DFT results

monoclinic zirconium oxide, complex formed by Zr-site Al and Zr-site Ge (Al(Zr)–Ge(Zr)), charge 0, spin 1/2, about C1 symmetry, nucleus: Zr with 7 O at 2.03 to 2.29 Å, 2.21 Å from the atom with the most spin; HSE06 (remark: a lower, rearranged state exists; the isotropic part lacks core polarization); ⁹¹Zr anisotropic hyperfine coupling constant b (A∥ = a + 2b): -0.94 MHz